MnPtS₄ [P2/m], 2D sheet, 1 monolayer
functional: LDA
net spin moment: 0.50 μB/atom

hcp Y [P63/mmc], (10-10) surface, 9.3 Å film
functional: rVV10
remark: doubtful: it includes the strain energy of another functional's geometry
surface energy γ: 1.10 J/m²

GeSb₂Se₂Te₂ [R3m]
functional: rev-vdW-DF2
volume per atom: 27.7 Å^3/atom

NbMoSe₄ [P6̄m2], neutral molybdenum monovacancy, 24-atom simulation cell, with respect to the elemental phases
functional: r²SCAN+D3(BJ)
E_f: 5.51 eV

rhombohedral LaGaO₃
functional: revPBE
formation energy from the elements: -2.64 eV/atom

rock-salt RbF [Fm3̄m], substitutional oxygen impurity at the fluorine site, 1 of 16 replaced
functional: PBEsol
net magnetic moment of the simulation cell (spin only): 1 μ_B
maximum local spin moment: 0.918 μ_B

SnGe2Si3N8 [Pm], neutral N vacancy (site 8 of 8), 28-atom cell, from the pure elements
functional: r2SCAN
remark: doubtful: it includes the strain energy of another functional's geometry
E_f: 5.73 eV

Mo₃WSi₈ [Immm]
functional: PBEsol
K0: 223 GPa